PBE gives a P substitutional on Ge (P_Ge) in GeSi (space group Imm2, #44) (doped at 1 in 16, biaxially strained by +1.2% in the (110) plane) (remark: doubtful: it includes the strain energy of another functional's geometry) an energy of substitution of 0.47 eV. PBE predicts that a Ni substitutional on Co (Ni_Co) in Co4NbTi (space group F-43m, #216) (1 of 16 replaced) has an energy of substitution of -0.04 eV. PBEsol gives Pb substituting for Ta in ScTaC2 (space group R-3m) (1 in 7) an energy of substitution of 8.09 eV. PBEsol gives a Cd substitutional on Ca (Cd_Ca) in cubic Laves phase CaNi2 (1 of 8 replaced) an energy of substitution of 0.07 eV. LDA predicts that a Bi substitutional on Te (Bi_Te) (next to 3 W) in HfS2Te2W (space group P3m1, #156) (1 of 8 replaced) (remark: doubtful: it includes the strain energy of another functional's geometry) has an energy of substitution of 1.22 eV. PET-OMat-S (machine-learned potential) gives a P substitutional on S (P_S) in S2Ti (space group P-3m1, #164) (1 of 18 replaced) (remark: doubtful: it includes the strain energy of another functional's geometry) an energy of substitution of 2.02 eV. PBE predicts that Co substituting for Si (next to 1 Ge and 3 Si) in GeSi3 (space group Cmcm) (1 in 24) (remark: doubtful: it includes the strain energy of another functional's geometry) has an energy of substitution of 1.48 eV. r²SCAN gives an Al substitutional on Si (Al_Si) in Sb2SiZn (space group R3m, #160) (1 of 13 replaced) (remark: doubtful: it includes the strain energy of another functional's geometry) an energy of substitution of -1.04 eV. vdW-DF-cx gives a Sn substitutional on Ga (Sn_Ga) (site 2 of 2) in AlGa2O6Sc (space group R3, #146) (1 of 8 replaced) (remark: doubtful: it includes the strain energy of another functional's geometry) an energy of substitution of 3.14 eV. PET-MAD-S 1.6 (machine-learned potential) gives a Ga substitutional on Al (Ga_Al) in Al3Co (space group Pm-3m, #221) (1 of 24 replaced) an energy of substitution of 0.38 eV. LDA predicts that an I substitutional on S (I_S) (site 2 of 2) in Cd5S2SeTe2 (space group Cm, #8) (1 of 6 replaced) (remark: doubtful: it includes the strain energy of another functional's geometry) has an energy of substitution of 0.70 eV. PET-OMat-S+D3(BJ) (machine-learned potential) gives an I substitutional on Se (I_Se) in stannite-type Cu2Se4SnZn (1 of 20 replaced) an energy of substitution of 0.45 eV.